{"compound": "Li2TeI6", "system": "antimony at the tellurium position in a sheet, 1 out of 7", "method": "PBEsol", "net spin moment of the cell [μB]": 1, "largest spin moment on one atom [μB]": 0.125}